Simulation summary

formula & symmetry & functional & result \\
\hline
TiIrAu intermetallic & #63 & r2SCAN & average Bader volume of Ti 9.3 Å3; average Bader volume of Ir 19.7 Å3; average Bader volume of Au 18.3 Å3 \\
CsAuTe (cesium gold telluride) & #51 & r2SCAN+rVV10 & average Bader volume of Cs 38.9 Å3; average Bader volume of Au 31.3 Å3; average Bader volume of Te 46.4 Å3 \\
Na₂ReCl₆ (sodium rhenium chloride) & #148 & r2SCAN+rVV10 & average Bader volume of Na 9.4 Å3; average Bader volume of Re 13.4 Å3; average Bader volume of Cl 30.5 Å3 \\
Mg₂ZnWO₆ (magnesium zinc tungsten oxide) & #146 & r2SCAN & average Bader volume of Mg 4.6 Å3; average Bader volume of Zn 9.8 Å3; average Bader volume of W 8.7 Å3; average Bader volume of O 13.2 Å3 \\